Within r2SCAN meta-GGA, the (201) surface of BeB4O6(OH)2 (space group P21) is found to have an ionization potential (IP) of 6.79 eV.
Within r2SCAN meta-GGA, Sn₂Ti (space group Fddd, orthorhombic) is found to have an atomic volume of 22.4 Å³ per atom.
O₁₆Sr₈V₃Y (space group I4/m, tetragonal) was studied in r2SCAN+U, where its highest magnetic moment on any atom equals 0.77 μ_B, its μ_0M equals 0.00 T and its energy of the lowest non-ferromagnetic order relative to the ferromagnetic state equals -63 meV per magnetic atom.
Within r2SCAN+rVV10, Heusler Pd₂SnTi (space group Fm3̄m, cubic) is found to have an atomic volume of 16.3 Å³ per atom.
Within r2SCAN meta-GGA, CrHfSn₂ (space group P4/nmm, tetragonal) is found to have a highest magnetic moment on any atom of 3.48 μ_B, a μ_0M of 0.00 T, an absolute DOS spin polarization at E_F of 0.00 % and an energy of the lowest non-ferromagnetic order relative to the ferromagnetic state of -293 meV per magnetic atom.
Al₂Ni₉Si₇Zr₉ (space group P6̄m2, hexagonal) was studied in r2SCAN meta-GGA, where its atomic volume equals 15.1 Å³ per atom.
Within r2SCAN meta-GGA, the (100) surface of Cr2FeP3 (space group P21/c) is found to have a γ_surf of 1.50 J m⁻².
BaInO₆Re (space group P6̄c2, hexagonal) was studied in r2SCANh, where its atomic volume equals 15.8 Å³ per atom.
tetragonal scheelite BiO₄V was studied in r2SCAN+U+rVV10, where its ρ equals 7.13 g cm⁻³. As measured, BiO4V (pucherite, Pbcn) has a density of 6.63 g/cm³ (calculated from unit cell, X-ray).
Mn3Ge5 (space group P-4n2) was studied in r2SCAN meta-GGA, where its E_f equals 0.04 eV atom⁻¹.
Au₂S₄Sc₂Sn (space group Cm, monoclinic) was studied in PET-MAD, harmonic, on a structure that the potential relaxed and DFT didn't, where its lowest zone-center optical phonon frequency (MLIP, imaginary shown as negative) equals 8 1/cm, its ML-potential frequency of the top Gamma-point phonon excluding the LO shift equals 375 1/cm, its phonon ω_min over cell-doubling q (ML potential, < 0 if imaginary) equals -14 1/cm, its most negative phonon frequency (MLIP, 0 if no imaginary modes) equals -14 1/cm and its highest phonon wavenumber calculated with a machine-learning force field equals 375 1/cm.
Within r2SCAN+U, CuNi₂O₅Pt (space group P1̄, triclinic) is found to have an atomic volume of 10.6 Å³ per atom.